Simulation summary

## La3Cu2Zn (P4/mmm)
vdW-DF3-opt2 results
calculated band gap: 0.00 eV